Simulation summary

NH2OH binding to [Cu(NH2OH)2(H2O)4]²⁺ in water (giving [Cu(NH2OH)3(H2O)3]²⁺ + H2O) (ligand, in any protonation state: hydroxylamine) was studied in LC-ωPBE-D3(BJ)/SMD//B3LYP-D4 with no outer waters (remark: the same calculation in ωB97M-V/SMD missed its lab check; the method's mean absolute error on like measurements is 10.4 log units), where its lg K for complex formation at 25 °C equals 3.8.
Within r²SCAN-D4/SMD//B3LYP-D4 with 12 explicit outer waters, the formation of [Fe(C3H2O4)3]³⁻ and 2 H2O from [Fe(C3H2O4)2(H2O)2]⁻ and C3H2O4²⁻ in water (ligand, in any protonation state: malonate) (remark: the same calculation in ωB97M-V/SMD missed its lab check; the method's mean absolute error on like measurements is 2.9 log units) is found to have a lg K for complex formation at 25 °C of 0.1.
Within ωB97M-V/C-PCM//B3LYP-D4 with no outer waters, F⁻ coordination to aqueous [CeF3(H2O)4] forming [CeF4(H2O)3]⁻ with loss of H2O (remark: the same calculation in ωB97M-V/SMD missed its lab check) is found to have a lg K for complex formation at 25 °C of 11.3.
the aqueous-phase conversion of [Mo(H2O)6]³⁺ to [Mo(C5H7O2)(H2O)4]²⁺ by uptake of C5H7O2⁻ and loss of 2 H2O (ligand, in any protonation state: acetylacetonate) was studied in r²SCAN-D4/SMD//B3LYP-D4 with no outer waters (remark: the same calculation in ωB97M-V/SMD missed its lab check; the method's mean absolute error on like measurements is 10.1 log units), where its lg K for complex formation at 25 °C equals 26.1.
Within ωB97M-V/C-PCM//B3LYP-D4 with no outer waters, the reaction [La(C2H4NO2)(H2O)8]²⁺ + C2H4NO2⁻ ⇌ [La(C2H4NO2)2(H2O)5]⁺ + 3 H2O in aqueous solution (ligand, in any protonation state: glycinate) (remark: the same calculation in ωB97M-V/SMD missed its lab check) is found to have a lg K for complex formation at 25 °C of 14.8.
Within ωB97M-V/SMD//B3LYP-D4 with no outer waters, the aqueous equilibrium [Hg(C2O4)(H2O)3] + C2O4²⁻ ⇌ [Hg(C2O4)2(H2O)2]²⁻ + H2O (ligand, in any protonation state: oxalate) (remark: this method missed its lab check; the method's mean absolute error on like measurements is 9.3 log units) is found to have a lg K for complex formation at 25 °C of 8.5 and a standard Gibbs free energy of reaction at 25 °C of -48.5 kJ mol⁻¹.
the aqueous-phase conversion of [Ga(H2O)6]³⁺ to [Ga(C5H8NO2)(H2O)4]²⁺ by uptake of C5H8NO2⁻ and loss of 2 H2O (ligand, in any protonation state: L-prolinate) was studied in LC-ωPBE-D3(BJ)/SMD//B3LYP-D4 with no outer waters (remark: the same calculation in ωB97M-V/SMD missed its lab check; the method's mean absolute error on like measurements is 10.4 log units), where its lg K for complex formation at 25 °C equals 23.4.
Within PBE0-D3(BJ)/SMD//B3LYP-D4 with 12 explicit outer waters, the aqueous equilibrium [Co(H2O)6]²⁺ + C7H4O3²⁻ ⇌ [Co(C7H4O3)(H2O)4] + 2 H2O (ligand, in any protonation state: salicylate) (remark: the same calculation in ωB97M-V/SMD missed its lab check; the method's mean absolute error on like measurements is 3.3 log units) is found to have a lg K for complex formation at 25 °C of 11.4.
the aqueous equilibrium [Cr(SO4)(H2O)5]⁺ + SO4²⁻ ⇌ [Cr(SO4)2(H2O)4]⁻ + H2O (ligand, in any protonation state: sulfate) was studied in r²SCAN-D4/SMD//B3LYP-D4 with 12 explicit outer waters (remark: the same calculation in ωB97M-V/SMD missed its lab check; the method's mean absolute error on like measurements is 2.9 log units; a structure keeps a stray imaginary mode), where its lg K for complex formation at 25 °C equals 5.6.
Within r²SCAN-D4/SMD//B3LYP-D4 with no outer waters, [Mn(H2PO4)(H2O)5]⁺(aq) + H2PO4⁻(aq) ⇌ [Mn(H2PO4)2(H2O)4](aq) + H2O (ligand, in any protonation state: phosphate) (remark: the same calculation in ωB97M-V/SMD missed its lab check; the method's mean absolute error on like measurements is 10.1 log units) is found to have a lg K for complex formation at 25 °C of 7.4.
the uptake of dissolved NH2OH by the aqueous [Au(NH2OH)(H2O)]⁺ cation to form [Au(NH2OH)2]⁺ with loss of one H2O (ligand, in any protonation state: hydroxylamine) was studied in ωB97M-V/C-PCM//B3LYP-D4 with no outer waters (remark: the same calculation in ωB97M-V/SMD missed its lab check), where its lg K for complex formation at 25 °C equals 8.9.
Within ωB97M-V/SMD//B3LYP-D4 with 12 explicit outer waters, the reaction [Cu(H2O)4]⁺ + C9H6NO⁻ ⇌ [Cu(C9H6NO)(H2O)] + 3 H2O in aqueous solution (ligand, in any protonation state: 8-hydroxyquinolinate) (remark: this method missed its lab check; the method's mean absolute error on like measurements is 2.5 log units) is found to have a lg K for complex formation at 25 °C of 7.7 and a standard Gibbs free energy of reaction at 25 °C of -44.0 kJ mol⁻¹.
the displacement of 3 H2O from aqueous [Cd(C3H2O4)(H2O)6] by C3H2O4²⁻ to form [Cd(C3H2O4)2(H2O)3]²⁻ (ligand, in any protonation state: malonate) was studied in LC-ωPBE-D3(BJ)/SMD//B3LYP-D4 with no outer waters (remark: the same calculation in ωB97M-V/SMD missed its lab check; the method's mean absolute error on like measurements is 10.4 log units), where its lg K for complex formation at 25 °C equals 11.6.
Within ωB97M-V/SMD//B3LYP-D4 with no outer waters, the aqueous-phase conversion of [Rh(H2O)6]³⁺ to [Rh(C5H7O2)(H2O)4]²⁺ by uptake of C5H7O2⁻ and loss of 2 H2O (ligand, in any protonation state: acetylacetonate) (remark: this method missed its lab check; the method's mean absolute error on like measurements is 9.3 log units) is found to have a lg K for complex formation at 25 °C of 29.4 and a standard Gibbs free energy of reaction at 25 °C of -167.8 kJ mol⁻¹.
Within LC-ωPBE-D3(BJ)/SMD//B3LYP-D4 with no outer waters, the complexation reaction [Au(C3H4N2)(OH)] + C3H3N2⁻ → [Au(C3H3N2)2]⁻ + H2O in water (ligand, in any protonation state: pyrazole) (remark: the same calculation in ωB97M-V/SMD missed its lab check; the method's mean absolute error on like measurements is 10.4 log units) is found to have a lg K for complex formation at 25 °C of 13.1.
the reaction [Bi(NH3)3(H2O)5]³⁺ + NH3 ⇌ [Bi(NH3)4(H2O)4]³⁺ + H2O in aqueous solution was studied in r²SCAN-D4/SMD//B3LYP-D4 with no outer waters (remark: the same calculation in ωB97M-V/SMD missed its lab check; the method's mean absolute error on like measurements is 10.1 log units), where its lg K for complex formation at 25 °C equals 4.0.
Within r²SCAN-D4/SMD//B3LYP-D4 with no outer waters, the aqueous equilibrium [In(C2H4NO2)2(H2O)2]⁺ + C2H4NO2⁻ ⇌ [In(C2H4NO2)3] + 2 H2O (ligand, in any protonation state: glycinate) (remark: the same calculation in ωB97M-V/SMD missed its lab check; the method's mean absolute error on like measurements is 10.1 log units) is found to have a lg K for complex formation at 25 °C of 14.7.
Within ωB97M-V/SMD//B3LYP-D4 with no outer waters, ligand substitution in water (C6H4O2²⁻ + [Ti(H2O)6]³⁺ ⇌ [Ti(C6H4O2)(H2O)4]⁺ + 2 H2O) (ligand, in any protonation state: catecholate) (remark: this method missed its lab check; the method's mean absolute error on like measurements is 9.3 log units) is found to have a lg K for complex formation at 25 °C of 41.7 and a standard Gibbs free energy of reaction at 25 °C of -237.9 kJ mol⁻¹.
the formation of [Ga(C3H2O4)3]³⁻ and 2 H2O from [Ga(C3H2O4)2(H2O)2]⁻ and C3H2O4²⁻ in water (ligand, in any protonation state: malonate) was studied in PBE0-D3(BJ)/SMD//B3LYP-D4 with no outer waters (remark: the same calculation in ωB97M-V/SMD missed its lab check; the method's mean absolute error on like measurements is 10.0 log units), where its lg K for complex formation at 25 °C equals 12.1.
the reaction [Ga(NH2OH)2(H2O)4]³⁺ + NH2OH ⇌ [Ga(NH2OH)3(H2O)3]³⁺ + H2O in aqueous solution (ligand, in any protonation state: hydroxylamine) was studied in DLPNO-CCSD(T)/CBS//B3LYP-D4 plus ωB97M-V/SMD solvation with no outer waters (remark: the same calculation in ωB97M-V/SMD missed its lab check; the method's mean absolute error on like measurements is 9.5 log units), where its lg K for complex formation at 25 °C equals 4.7.
the aqueous equilibrium [Au(C2H3N3)(H2O)]⁺ + C2H3N3 ⇌ [Au(C2H3N3)2]⁺ + H2O (ligand, in any protonation state: 1,2,4-triazole) was studied in PBE0-D3(BJ)/SMD//B3LYP-D4 with 12 explicit outer waters (remark: the same calculation in ωB97M-V/SMD missed its lab check; the method's mean absolute error on like measurements is 3.3 log units), where its lg K for complex formation at 25 °C equals 7.5.
Within LC-ωPBE-D3(BJ)/SMD//B3LYP-D4 with no outer waters, the displacement of 2 H2O from aqueous [Hg(C3H3O4)(OH)(H2O)2] by C3H2O4²⁻ to form [Hg(C3H2O4)2(H2O)]²⁻ (ligand, in any protonation state: malonate) (remark: the same calculation in ωB97M-V/SMD missed its lab check; the method's mean absolute error on like measurements is 10.4 log units) is found to have a lg K for complex formation at 25 °C of 8.2.
the aqueous-phase conversion of [Rh(H2O)6]³⁺ to [Rh(C2H4NO2)(H2O)4]²⁺ by uptake of C2H4NO2⁻ and loss of 2 H2O (ligand, in any protonation state: glycinate) was studied in r²SCAN-D4/SMD//B3LYP-D4 with no outer waters (remark: the same calculation in ωB97M-V/SMD missed its lab check; the method's mean absolute error on like measurements is 10.1 log units), where its lg K for complex formation at 25 °C equals 32.9.
Within LC-ωPBE-D3(BJ)/SMD//B3LYP-D4 with no outer waters, the displacement of 2 H2O from aqueous [Fe(C2O4)(H2O)4] by C2O4²⁻ to form [Fe(C2O4)2(H2O)2]²⁻ (ligand, in any protonation state: oxalate) (remark: the same calculation in ωB97M-V/SMD missed its lab check; the method's mean absolute error on like measurements is 10.4 log units) is found to have a lg K for complex formation at 25 °C of 10.4.